Compound & System & Theory & Remark & ¹⁷O QCC (C_Q) [MHz] \\
\hline
amorphous InGaZnO4 of low density (5.24 g/cm³) & O atom (bonded to 1 Ga and 2 Zn at 1.84 to 1.98 Å), defect-free, quenched sample 5 & r²SCAN with semicore states & such values missed their lab check; a learned potential made the glass & 3.45 \\